crystal; space group; system; method; result
BaSnS3; Pm-3m; at 12 GPa; r²SCAN; incompressibility 114 GPa
Y2C3; I-43d; at 8 GPa; PET-OMat-S (machine-learned potential); volume per atom 13.2 Å³/atom
rhombohedral Ag9Al5Zn; R3; -; BEEF-vdW; average DOS within approximately ±0.4 eV of the Fermi level 0.299 states/eV per atom
rhombohedral AuCuBr6; R-3; -; DFT-LDA; formation energy -0.40 eV/atom
Al3CoNi; P3m1; on the lattice of Al3NiPt; MS0; average DOS within approximately ±0.2 eV of the Fermi level 0.646 states/eV per atom
trigonal Ga3Sc5N7P; P3m1; lattice fixed to that of Ga3Al5N7P; HSE; theoretical band gap 0.65 eV
Na2IrF6; P-31m; -; DFT-LDA; "average DOS within approximately ±0.2 eV of the Fermi level 0.843 states/eV per atom; DOS spin polarization near EF -93.98 %; max. atomic spin moment ms 0.661 Bohr magnetons"
ZrCrIr6; P4/mmm; -; r²SCAN; formation energy -0.48 eV/atom